Computed values

[PBEsol] Cs3NaMoWO8 [P3m1], +0.5% biaxial strain in the (0001) plane: lowest optical phonon at the zone centre (negative if imaginary) = 25.16 cm⁻¹, mean electronic relative permittivity = 2.884, long-wavelength refractive index (mean over directions) = 1.698, birefringence (extraordinary less ordinary index) = 0.041
[HSE06+D3(BJ)] TeO2 (tellurium(IV) oxide) [C2/c]: lowest optical phonon at the zone centre (negative if imaginary) = 121.6 cm⁻¹
[HSE06] Ta3Au [Pm-3n], in the Hf3Au lattice: lowest optical phonon at the zone centre (negative if imaginary) = 56.45 cm⁻¹
[LDA] SrCa2S3 [P-3m1]: lowest optical phonon at the zone centre (negative if imaginary) = 111.1 cm⁻¹
[rev-vdW-DF2] NbRhAl2 [P4/mmm]: lowest optical phonon at the zone centre (negative if imaginary) = 135.5 cm⁻¹
[LDA] CsInI2 [R-3m]: lowest optical phonon at the zone centre (negative if imaginary) = 47.62 cm⁻¹
[PET-OMat-S (machine-learned potential)] Sr2TiGeO6 [Fm-3m]: lowest optical phonon at the zone centre (negative if imaginary) = 48.50 cm⁻¹, mean lattice thermal conductivity at 300 K = 6.603 W/(m K), mean lattice thermal conductivity at 300 K with a single isotope of each element = 6.638 W/(m K)
[LDA] AlSnSe3 [P-31m], in the InSnSe3 lattice: lowest optical phonon at the zone centre (negative if imaginary) = 44.26 cm⁻¹
[HSE06] HfTaPt4 [Pmmm]: lowest optical phonon at the zone centre (negative if imaginary) = 75.18 cm⁻¹
[LDA] CaAl2Se4 [I422]: lowest optical phonon at the zone centre (negative if imaginary) = 63.96 cm⁻¹
[LDA] SeTe2 [P1], (001) plane strained biaxially by -0.5%: lowest optical phonon at the zone centre (negative if imaginary) = 52.73 cm⁻¹
[r²SCAN] K2TeI4 [I4/mmm]: lowest optical phonon at the zone centre (negative if imaginary) = 25.94 cm⁻¹, mean electronic relative permittivity = 4.016, long-wavelength refractive index (mean over directions) = 2.004
[rVV10] ordered Ge0.5Sn0.5SSe [Pm], in the HfSnS2Se2 lattice: lowest optical phonon at the zone centre (negative if imaginary) = 57.77 cm⁻¹
[PBEsol] ordered KSn0.5Ge0.5Te2 [Fmm2]: lowest optical phonon at the zone centre (negative if imaginary) = 12.07 cm⁻¹
[MACE-MPA-0 (machine-learned potential)] AuSi2P3 [Imm2]: lowest optical phonon at the zone centre (negative if imaginary) = 71.74 cm⁻¹
[r²SCAN] BaSrH3I [C2/m], on the lattice of BaSrH3Br: lowest optical phonon at the zone centre (negative if imaginary) = 58.64 cm⁻¹, mean electronic relative permittivity = 4.447, long-wavelength refractive index (mean over directions) = 2.109
[PBEsol] Mg5Y [Cmmm], [001]–[100] shear strain: +1.2%: lowest optical phonon at the zone centre (negative if imaginary) = 140.2 cm⁻¹
[r2SCAN+rVV10] GeSe [R-3m], on the lattice of GeTe: lowest optical phonon at the zone centre (negative if imaginary) = 43.42 cm⁻¹
[PBEsol] CsGeSbBr6 [P312], in the CsSnSbBr6 lattice: lowest optical phonon at the zone centre (negative if imaginary) = -47.77 cm⁻¹, mean electronic relative permittivity = 3.817, long-wavelength refractive index (mean over directions) = 1.954
[MACE-MPA-0+D3(BJ) (machine-learned potential)] AlPSe3 [C2/m]: lowest optical phonon at the zone centre (negative if imaginary) = 37.80 cm⁻¹
[HSE12] Heusler ZrPd2Al [Fm-3m]: lowest optical phonon at the zone centre (negative if imaginary) = 38.17 cm⁻¹
[r²SCAN] ordered PbGe0.5Sn0.5 [P3m1], -2.4% equibiaxial strain in (0001), other strain components zero: lowest optical phonon at the zone centre (negative if imaginary) = 18.00 cm⁻¹
[PBEsol] rutile-type ZrO2 [P42/mnm]: lowest optical phonon at the zone centre (negative if imaginary) = 111.6 cm⁻¹, mean lattice thermal conductivity at 300 K = 16.96 W/(m K), lattice thermal conductivity across the c axis at 300 K = 15.14 W/(m K), lattice thermal conductivity along the c axis at 300 K = 20.61 W/(m K), mean lattice thermal conductivity at 300 K with a single isotope of each element = 17.19 W/(m K); vs experimental value: ZrO2 (cubic, Fm-3m): thermal conductivity 2 W/(m K) (ceramic); ZrO2 (phase not stated): thermal conductivity 1.97 W/(m K), thermal conductivity 0.0195 W/(cm K) (ceramic, 298 K)
[PBEsol] ordered RuCuZn1.5Cd0.5 [Fmmm], (001) plane strained biaxially by +2%: lowest optical phonon at the zone centre (negative if imaginary) = 62.03 cm⁻¹